DFT results

CeRhAg2In3 (P-4m2) by PBEsol => net spin moment 0.1 Bohr magnetons per atom
B33 NiZr (Cmcm, #63), at p = 5 GPa by PBEsol => density of states N(E) averaged over approximately EF ± 0.2 eV 0.706 states/eV per atom, average Fermi velocity 3.197 10⁵ m/s, melting temperature 1439 K; vs observed: NiZr (B33 (CrB type), Cmcm) at ambient pressure: melting point = 1533 K
BO2N, two-dimensional (2D) nanosheet by rev-vdW-DF2 (remark: doubtful) => electron affinity (EA) 7.5 eV
ordered Ga0.8Al0.2N (I-4m2, #119), (100) biaxial strain, ε = -0.75% by PBE => unit-cell edge length c 22.39 Å, ρ_calc 5.471 g cm⁻³, average nearest-neighbor distance ⟨dNN⟩ 1.941 Å, shortest bond length from N to its first coordination sphere 1.902 Å, longest center-to-vertex distance in the N coordination polyhedron 1.969 Å, out-of-plane strain ε⊥ for the (100) orientation 0.400 %
ordered Zr0.5Ti0.5NI (Pmm2, #25) by B3LYP => calculated Eg (direct) 1.687 eV
NbHfSr2O6 (P4/mmm, #123) by PBE => ΔEf -3.1 eV/atom
CoCd3Se2S2 (Amm2, #38), FM by RPBE => atomic volume 27 Å³/atom
ordered Ti0.8Zr0.2N (R-3m, #166) by PBE (remark: doubtful: it includes the strain energy of another functional's geometry) => ΔEf -1.9 eV/atom